With HISS, we obtain for an O-vacancy complex with 2 N in place of 2 neighboring O, near the interface between amorphous HfO2 and the amorphous In2O3 beneath it (1.0 Å into the a-HfO2 from interface 1) (remark: one site in one model; one charge is only metastable; the defect moves or rebonds away from this site; includes a wider rearrangement of the stack; the same calculation in HSE06 missed its lab check) a transition level above valence band of amorphous In2O3 (+1/0) of 3.06 eV.